Crystal	Space group	System	Theory	Work function Φ [eV]
intermetallic AgSnBi	#107	(110) surface plane, film thickness 11.9 Å	DFT-LDA	4.37
intermetallic SnAu	-	(110)-oriented film, around 15 angstroms thick, outermost tin swapped out for bismuth	DFT-LDA	4.32
D019 WIr3	-	(10-10) surface plane, film thickness 14.3 Å	DFT-LDA	5.09
intermetallic SrIr4In6	#121	(001) surface plane, film thickness 5.0 Å	optB88-vdW	4.28
intermetallic PdAgZn2	#225	(110) surface plane, film thickness 8.7 Å	rev-vdW-DF2	4.93
TaNb3As2P2	Cm	(010) surface, 8.4 Å film	GGA-PBEsol	4.57
intermetallic SrLa4Pt4	#87	(100) surface plane, film thickness 14.3 Å	HSE	2.92
intermetallic MgSc5Pt4	#123	(101) surface plane, film thickness 9.8 Å	HSE	3.79
intermetallic Ta2W2Mo	#166	(10-11) surface plane, film thickness 11.3 Å	DFT-LDA	4.16
tantalum dihydride (TaH2)	#225	(111) surface plane, film thickness 15.6 Å	GGA-PBEsol	4.17
NbPtGe (niobium platinum germanide)	#187	(11-20) surface plane, film thickness 8.6 Å	DFT-LDA	5.01
intermetallic Ta5Ga3	-	(100)-oriented film, around 10 angstroms thick, outermost gallium swapped out for germanium	r²SCAN	4.45